Formula	Space group	Case	experiment	Method	Calculated band gap [eV]
In3NSb2	I-4m2	-	-	HSEsol	0.0
Ag6AsPS8	Pm	[100] axis strained by -2.4%, remaining dimensions unchanged	-	DD-PBE0	1.8
Pt2Y2La2O	I4/mmm	-	-	hybrid DFT (HSE06)	0.0
yttrium scandate	Imma	5 GPa	YScO3 (amorphous): band gap = 6.0 eV (film)	hybrid DFT (HSE06)	5.3
ordered W0.75Mo0.25S1.25Se0.75	P3m1	[11-20] axis strained by +1.6%, remaining dimensions unchanged	-	B3LYP	1.3
AlNi2Mg	P4/mmm	in the unit cell of MgPt2Al	-	mBEEF	0.0
Sn4ZnPbS2Te4	Cm	-	-	optB86b-vdW	0.5
Cs2Sr2PAs	P4mm	-	-	hybrid DFT (HSE06)	1.7